| crystal | case | functional | remark | Bader charge of C (ground state) [e] | Bader charge of C (with the core hole, counting its charge) [e] | adsorbate's gain of Bader electrons with the core hole (which overstates the charge transfer) |
|---|---|---|---|---|---|---|
| hydroxylated rutile SnO2(110), with 4.7 terminal OH and 4.7 bridging OH per nm² | C atom (in CH4GaO; bonded to 3 H and Ga) of the adsorbed product of the step O-GaMe2* + H2O → O-GaMe(OH)* + CH4 (earlier: GaMe3 binds at O-H and loses Me as CH4), coverage 0.78 per nm² | r2SCAN on r2SCAN+rVV10 geometries | the product may have lower forms | -0.40 | -1.23 | 0.18 |
| bare monoclinic HfO2(-111) | C atom (in CH3S; bonded to 3 H and S) of reacted MeSH (split into CH3S (on Hf) and H (on O)), coverage 0.76 per nm² | r2SCAN on r2SCAN+rVV10 geometries | other products may be lower | -0.19 | -1.16 | 0.23 |